DFT results

HSE06 hybrid DFT gives Sr4SiBi4 (P-43n, #218) a theoretical minimum direct band gap of 0.71 eV.